{"formula": "HfO2", "sg": "P42/nmc", "case": "(100) surface, 5.3 Å film", "xc": "DFT-PBEsol", "valence band maximum below the vacuum level [eV]": 4.61}
{"formula": "Sr2PbO4-type cadmium stannate", "case": "(010) slab, 10.0 Å thick film", "xc": "SevenNet-l3i5 (machine-learned potential)", "specific surface energy [J/m2]": 0.76}
{"formula": "Ti2CSi", "sg": "P21/m", "case": "(100) slab, 9.3 Å thick film", "xc": "PET-OMAD-S (machine-learned potential)", "specific surface energy [J/m2]": 1.46}
{"formula": "BaCa2F6", "sg": "P-3m1", "xc": "DFT-PBEsol", "lowest zone-center optical phonon frequency (negative if imaginary) [cm-1]": 80.71}
{"formula": "Al13Os4", "sg": "C2/m", "case": "point defect Sn_Al (site 1 of 7), 7.69% Sn substitution", "xc": "DFT-PBEsol", "density of states within about 0.4 eV of the Fermi energy [states/eV per atom]": 0.200}
{"formula": "zinc-blende aluminum phosphide", "sg": "F-43m", "case": "(110) slab, 13.6 Å thick film", "xc": "DFT-PBE", "specific surface energy [J/m2]": 0.89}
{"formula": "AgO4I", "sg": "I-42m", "xc": "PBE0", "remark": "doubtful", "theoretical width of the largest electronic gap close to E_F [eV]": 2.445, "measured": "AgO4I (I41/a): band gap 1.69 eV (direct)"}
{"formula": "CdZn2Se3", "sg": "P63mc", "case": "(10-10) surface, 10.6 Å film", "xc": "DFT-PBEsol", "valence band maximum below the vacuum level [eV]": 5.56}
{"formula": "Cs2Ga2Br3Cl3", "sg": "Fmm2", "case": "(110) surface, 11.3 Å film", "xc": "DFT (r2SCAN)", "remark": "doubtful: it includes the strain energy of another functional's geometry", "specific surface energy [J/m2]": 0.13}
{"formula": "ZrCuSiAs", "sg": "P4/nmm", "case": "(100) slab, 3.6 Å thick film", "xc": "DFT-PBEsol", "work function [eV]": 4.76}
{"formula": "La3VO6", "sg": "P-62m", "xc": "HSEsol", "maximum local spin moment [μ_B]": 1.800}
{"formula": "MgZnO2", "sg": "P3m1", "case": "point defect N_O (site 7 of 8), 12.5% N substitution", "xc": "DFT (LDA)", "unit-cell parameter a [Å]": 3.212, "unit cell dimension c [Å]": 20.58, "avg. dopant–NN distance (4 neighbors) [Å]": 1.980, "relative variation of the volume per atom [%]": 0.224}